Calculations on a substitutional Al impurity at the Si site in zinc-blende SiGe (substituted fraction x = 1/16) with MS2 (remark: doubtful: it includes the strain energy of another functional's geometry) yield a substitution energy of 0.41 eV.

Calculations on a substitutional As impurity at the S site in a sheet of molybdenum disulfide (substituted fraction x = 1/24) with r2SCAN yield a substitution energy of 2.20 eV.